Calculated properties

Task: estimate the r2SCAN result for a near-interfacial As vacancy in the HfO₂/GaAs(001) heterostructure (Ga-terminated substrate) (1.8 Å into the GaAs from interface 1, the upper cation-terminated (001) face of GaAs against HfO₂, site bonded to 4 Ga) (remark: one site in one model; a metastable level in HSE06; the same calculation in HSE06 missed its lab check).
Answer: defect transition level (+3/+2) above EV of GaAs 0.12 eV

Task: estimate the r2SCAN result for a near-interfacial O vacancy in the Al₂O₃/GaAs(001) heterostructure (As-terminated substrate) (4.0 Å inside the amorphous Al₂O₃ layer from interface 1, the top As-terminated (001) GaAs face, 3 Al neighbours bonded) (remark: one site in one model; a metastable level in HSE06; not converged with the cell's size; a lower structure may be missing; the same calculation in HSE06 missed its lab check).
Answer: defect transition level (+2/+1) above EV of GaAs 0.32 eV